Computed values

copper telluride Cu<sub>15</sub>Te<sub>8</sub> in #156 | DFT-PBEsol | theoretical bandgap energy: 0.00 eV